Hg4ZnTe5 in I-4m2, +0.75% (110) biaxial strain
functional: AM05
theoretical electronic band gap: 0.00 eV

ZrPtS2Se2, sheet
functional: PBEsol
theoretical electronic band gap: 0.64 eV

cubic silver metaniobate
functional: RPBE
theoretical electronic band gap: 1.50 eV
experiment: AgNbO3 (phase not stated): band gap 2.7 eV

AuVO2 in R-3m, spins ferromagnetic
functional: PBEsol
theoretical electronic band gap: 0.00 eV

wurtzite magnesium monoxide, -1% (10-10) biaxial strain
functional: HSE06@PBE
theoretical electronic band gap: 5.01 eV
experiment: unstrained MgO (Fm-3m): band gap 8.0 eV (probably optical gap)

HfSi2O6 in C2
functional: PBE0
theoretical electronic band gap: 7.47 eV

Sr2ZrHfO6 in Fm-3m
functional: GW (G0W0 from PBE)
theoretical electronic band gap: 5.07 eV

Na2TaNbO6 in P4/mmm
functional: r2SCAN
theoretical electronic band gap: 2.08 eV